Calculations on the reaction O-SiCl3* + H2O → O-SiCl2(OH)* + HCl (co-reactant's ligand exchange; following O-H* + SiCl4 → O-SiCl3* + HCl; the grafted Si is bonded to one O of the surface) on amorphous SiO2 with a surface OH concentration of 4.1 per nm² (1.45 nm² supercell) with transition-state theory on HSE06-D3(BJ)//r²SCAN+rVV10 (remark: r2SCAN+rVV10 missed its lab check on barriers; a higher saddle may lie on the way; one patch of a glass that a learned potential made) yield a base-10 logarithm of the rate constant (s⁻¹) at 300 °C, with the adsorbed state as the initial state of 3.6 and a base-10 logarithm of the rate constant (s⁻¹) at 400 °C, with the adsorbed state as the initial state of 4.6.
With transition-state theory on r²SCAN+rVV10, we obtain for the reaction C3H8(g) → CH(CH3)2* + H* (dissociative adsorption; CH(CH3)2 goes to the Si atom and H to the C atom) at an atom of a step's edge and a top atom bonded to it (bare C and bare Si) on otherwise H-terminated 4H-SiC(0001) with bilayer steps (2.62 nm² supercell) (remark: this method missed its lab check on barriers) a base-10 logarithm of the rate constant (s⁻¹) at 1100 °C, with the adsorbed state as the initial state of 9.1 and a base-10 logarithm of the rate constant (s⁻¹) at 1350 °C, with the adsorbed state as the initial state of 9.8.
Calculations on the reaction H* + H* → H2(g) (recombinative desorption) at the two atoms of one dimer (Si-H and Si-H) on H-terminated Si0.5Ge0.5(001)-(2×1) at the in-plane lattice parameter of Si (−2.0% strain) (2.36 nm² supercell) with transition-state theory on HSE06-D3(BJ)//r²SCAN+rVV10 (remark: r2SCAN+rVV10 missed its lab check on barriers; one random arrangement of the alloy) yield a lg(k/s⁻¹) at 400 °C of -5.8, a lg(k/s⁻¹) at 600 °C of -1.4, a lg(k/s⁻¹) at 800 °C of 1.4 and a lg(k/s⁻¹) at 1000 °C of 3.3.
Calculations on the reaction N-H* + MgCp2 → N-Mg(C5H5)* + CpH (first ligand exchange) on β-Si3N4(0001) with 6.0 surface NH2 and 6.0 surface NH species per square nanometre (1.50 nm² supercell) with transition-state theory on HSE06-D3(BJ)//r²SCAN+rVV10 (remark: r2SCAN+rVV10 missed its lab check on barriers; a higher saddle may lie on the way) yield a base-10 logarithm of the rate constant (s⁻¹) at 100 °C, with the adsorbed state as the initial state of -5.5, a base-10 logarithm of the rate constant (s⁻¹) at 200 °C, with the adsorbed state as the initial state of -1.6, a base-10 logarithm of the rate constant (s⁻¹) at 300 °C, with the adsorbed state as the initial state of 0.8 and a base-10 logarithm of the rate constant (s⁻¹) at 400 °C, with the adsorbed state as the initial state of 2.6.
With transition-state theory on HSE06-D3(BJ)//r²SCAN+rVV10 with a ωB97M-V cluster correction, we obtain for the reaction SiH2Br2(g) → SiH2Br* + Br* (dissociative adsorption) at two bonded surface atoms (bare Si and bare Si) on H-terminated Si(110) (except at the reaction site) (cell area 1.25 nm²) (remark: r2SCAN+rVV10 missed its lab check on barriers) a log_10 k(800 °C) for barrier crossing by the adsorbed reactant (k in s⁻¹) of 11.9 and a log_10 k(1000 °C) for barrier crossing by the adsorbed reactant (k in s⁻¹) of 12.0.